When Al₂CaTe₄ [I422] (+3% isotropic strain within the (110) plane) is calculated with r2SCAN meta-GGA, the calculated energy gap is 1.73 eV. When MoKCsBr₆ [F4̄3m] is calculated with r2SCAN meta-GGA, the E_form is -1.46 eV per atom. We ran GGA-PBEsol on CuNi [Pm3̄m] and found that its density of states N(E) averaged over approximately E_F ± 0.2 eV is 1.718 states/eV per atom, its average v_F is 1.816 10⁵ m/s, its spin polarisation in the vicinity of the Fermi level is -33.08 % and its maximum local spin moment is 0.143 μ_B. When Rb₂SiSb₂ [Ibam] (+0.5% isotropic strain within the (010) plane) is calculated with SOGGA, the calculated energy gap is 0.55 eV. When HgPbBaO₂Cl₂ [Cm] is calculated with HSE06 hybrid DFT (remark: doubtful), the orientationally averaged effective hole mass (harmonic average) is 2.179 m₀. We ran HSE06 hybrid DFT on CuAlSnSe4 [I-4] and found that its strong optical absorption onset E_onset at 10 μm⁻¹ is 2.542 eV, its 589 nm reflectivity is 24.07 %, its real part of the complex refractive index at 589 nm is 2.918, its imaginary part of the refractive index at 589 nm is 0.143, its real part of the complex refractive index at 193 nm is 2.339 and its imaginary part of the refractive index at 193 nm is 1.569. We ran vdW-DF-cx on Zn₂Rh₄TiGe [I4mm] (remark: doubtful: it includes the strain energy of another functional's geometry) and found that its E_form is -0.67 eV per atom. When HfPd₆Ge₄ [P6̄m2] is calculated with GGA-PBEsol, the calculated energy gap is 0.00 eV. When ordered Sr₀.₅Ca₀.₅MoO₄ [I4̄] is calculated with GGA-PBEsol, the median of the energy distribution of optical transitions is 7.441 eV. When Pt₃ReY₂Si₄ [P4̄m2] is calculated with GGA-PBEsol, the compression modulus is 177 GPa. We ran HSE06 hybrid DFT on Al₃Cu₃Ru [R3m] (ε_[112̄0] = +1%, uniaxial) and found that its V/N is 13.8 Å³ per atom. When NiZr₂GeSi [C2/m] (-2.4% isotropic strain within the (001) plane) is calculated with GGA-PBEsol, the density of states N(E) averaged over approximately E_F ± 0.2 eV is 0.543 states/eV per atom, the strain energy per atom is 17.51 meV atom⁻¹ and the ⟨σ_∥⟩ (tension positive) is -7.787 GPa.